Simulation summary

According to r²SCAN+rVV10, SiF2 adsorbed on bare RuAl(110) (coverage 1.00 per nm², intact) has a Bader net charge on the adsorbed molecule or its fragments of 0.19 e and an adsorption-induced work function change of 0.60 eV. According to r²SCAN+rVV10, NH adsorbed on hydroxylated monoclinic ZrO2(-111), with 4.5 bridging OH per nm² (coverage 0.75 per nm², intact) has a Bader net charge on the adsorbed molecule or its fragments of -0.38 e, a ΔE_vac on adsorption of -0.10 eV and an adsorbate magnetic moment, Hirshfeld spin analysis, magnitude of 0.00 μB. At the rev-vdW-DF2 level, Mo(cyclo[C(CHCH3)CHCHCHCHCH]) on the Mo(111) surface shows a net adsorbate charge (Bader partitioning of the electron density) of -0.38 e, a Δφ on adsorption at 1.2 nm² per adsorbate of -0.44 eV and an upper end of the adsorbate's harmonic vibrational spectrum of 3115 1/cm. According to rev-vdW-DF2, H atom adsorbed on Ir(111) at an I precoverage of 3.9 nm⁻² (1.03 nm² cell) has a net adsorbate charge (Bader partitioning of the electron density) of -0.08 e, a work function change upon adsorption, ΔΦ of 0.07 eV and an upper end of the adsorbate's harmonic vibrational spectrum of 2104 1/cm. According to r²SCAN+rVV10, B2H6 adsorbed on hydroxylated anatase TiO2(001), with 4.7 terminal OH per nm² (coverage 0.78 per nm², intact) (remark: the real surface's reconstruction is left out) has a Bader net charge on the adsorbed molecule or its fragments of 0.01 e and a ΔE_vac on adsorption of -0.11 eV. According to r²SCAN+rVV10, adsorption structure of CO2 on unterminated cubic TaN(100), distorted (coverage 0.65 per nm², intact) (remark: the thin slab distorts; the surface is metastable, as it has a lower form; a bond of the surface opens) has a Bader net charge on the adsorbed molecule or its fragments of -1.02 e and an adsorption-induced work function change of 0.59 eV. According to r²SCAN+rVV10, atomic O adsorbed on TiN(111), with a full layer of F in the places of the next N (coverage 1.08 per nm²) (remark: an idealized termination; a bond of the surface opens) has a Bader net charge on the adsorbed molecule or its fragments of -1.22 e, an adsorption-induced work function change of 0.63 eV and an adsorbate magnetic moment, Hirshfeld spin analysis, magnitude of 0.00 μB. At the rev-vdW-DF2 level, CHCHCHCCH adsorbed on RhSi(011) (MnP type, b < a < c setting) with Si termination shows a net adsorbate charge (Bader partitioning of the electron density) of -2.14 e, a Δφ on adsorption at 1.58 nm² per adsorbate of -0.20 eV and an upper end of the adsorbate's harmonic vibrational spectrum of 3021 1/cm. According to r²SCAN+rVV10, SiMe4 adsorbed on amorphous Al2O3 with 7.2 OH per nm² (coverage 0.90 per nm², intact) (remark: one small patch, and a learned potential made the glass; the surface is metastable, as it has a lower form) has a Bader net charge on the adsorbed molecule or its fragments of 0.02 e and a ΔE_vac on adsorption of -0.01 eV. At the rev-vdW-DF2 level, Rh(C2H4)2Cp adsorbed on Rh(111) precovered with 12.7 H per nm² (1.57 nm² cell) shows a net adsorbate charge (Bader partitioning of the electron density) of 0.17 e, a work function change upon adsorption, ΔΦ of -1.07 eV and an upper end of the adsorbate's harmonic vibrational spectrum of 3117 1/cm. According to rev-vdW-DF2, MoO(OH)Cl2 on Mo/N-terminated β-Mo2N(001) has a net adsorbate charge (Bader partitioning of the electron density) of -1.31 e, a Δφ on adsorption at 1.08 nm² per adsorbate of 0.18 eV and an upper end of the adsorbate's harmonic vibrational spectrum of 3594 1/cm. At the r²SCAN+rVV10 level, HNMe2 adsorbed on Ge(100)-(2×1), with one Cl on each dimer atom (coverage 0.78 per nm², intact) shows a Bader net charge on the adsorbed molecule or its fragments of 0.22 e and a ΔE_vac on adsorption of -0.90 eV.